compound; space group; system; functional; result
HfZrTi2N2; Pm; -; WC; density of states within about 0.2 eV of the Fermi level 0.490 states/eV per atom
β-CoGa; -; -; DFT (LDA); "density of states within about 0.2 eV of the Fermi level 0.720 states/eV per atom; mean Fermi velocity 2.677 10⁵ m/s; Drude plasma energy (mean over directions) 4.297 eV; resistivity times mean free path, ρλ (mean over directions) 13.41 10⁻¹⁶ Ω m²"
Si7C; P-4m2; +1% biaxial strain in the (001) plane, other dimensions held; WC; density of states within about 0.2 eV of the Fermi level 0.043 states/eV per atom
ordered GeS1.5Te0.5; P3m1; -; r2SCAN+rVV10; density of states within about 0.2 eV of the Fermi level 0.352 states/eV per atom